Q: What does DFT-PBEsol give for Ni in Fm-3m, #225 ([111] tensile deformation with full transverse and shear relaxation) (remark: past the first instability in PBEsol)?
A: The magnetic moment (per 1-atom cell, at 30% tensile strain) is 0.66 μB.

Q: What does DFT-r2SCAN give for ordered O-for-N substitution (1 per 8 N sites) in AlN in P6<sub>3</sub>mc, #186 (wurtzite, uncharged Al<sub>8</sub>N<sub>7</sub>O cell with P1 symmetry, tension along [0001] under otherwise stress-free conditions) (remark: the cell distorts with no load, and only one orientation of that was followed; a metastable form, as the cell has a lower one with no load)?
A: The magnetic moment (per 16-atom cell, at 12.5% tensile strain) is 0.90 μB, the magnetic moment (per 16-atom cell, at 13.3% tensile strain) is 0.85 μB and the magnetic moment (per 16-atom cell, at 13.6% tensile strain) is 0.84 μB.

Task: estimate the DFT-PBEsol result for Co in Fm-3m (in tension along [100], other stresses relaxed) (remark: past the first instability in PBEsol).
Answer: magnetic moment (per 1-atom cell, at 45% tensile strain) 1.85 μB and magnetic moment (per 1-atom cell, at 47.5% tensile strain) 1.85 μB